Simulation summary

Calculations on hexagonal BeO (beryllium oxide) (P6$_3$mc, #186) (wurtzite structure, in shear on (0001) along [2-1-10], other stresses relaxed) with DFT-r2SCAN yield a distance between the Be-O neighbours that the load stretches most (at 17.5% shear strain) of 1.709 Å, a distance between the Be-O neighbours that the load stretches most (at 21% shear strain) of 1.724 Å, a distance between the Be-O neighbours that the load stretches most (at 24.5% shear strain) of 1.740 Å, a distance between the Be-O neighbours that the load stretches most (at 28% shear strain) of 1.757 Å, a distance between the Be-O neighbours that the load stretches most (at 31.5% shear strain) of 1.775 Å and a distance between the Be-O neighbours that the load stretches most (at 35% shear strain) of 1.793 Å.